formula	system	method	remark	mean energy of the Ge p level in the valence band (above the valence band edge) [eV]	bottom of the Ge p level in the valence band (above the valence band edge) [eV]	top of the Ge p level in the valence band (above the valence band edge) [eV]	filling of the Ge p level in the valence band [%]	share on Ge of the Ge p level in the valence band [%]
3C-SiC (F-43m) with Ge on 3.12% of the C sites (1.5×10²¹ cm⁻³)	periodic array of neutral dopants, at the undoped r2SCAN lattice, no spin-orbit coupling	HSE06 on r2SCAN geometries	not checked against measurements; the valence band edge is ill-defined	-0.19	-0.19	-0.19	100	30